Compound & Case & Functional & Remark & Defect-pair binding energy with a neighbouring V_Zr (positive: attractive, negative: repulsive) [eV] & Barrier to jump into a neighbouring Zr vacancy [eV] \\
\hline
In_Zr substitutional defect in amorphous Ni$_{50}$Zr$_{50}$ & avg. over sites & r²SCAN & not checked against measurements; a learned potential made the glass; only 2 sites gave a value; sites were chosen for an easy hop of the host's atom & -0.03 & 0.20 \\